Computed values

Compound; Functional; Calculated photon energy of the first bright exciton (counted from G0W0's gap) [eV]
beta-KSiH₃; the Bethe-Salpeter equation (on r2SCAN's bands, from G0W0's gap); 3.65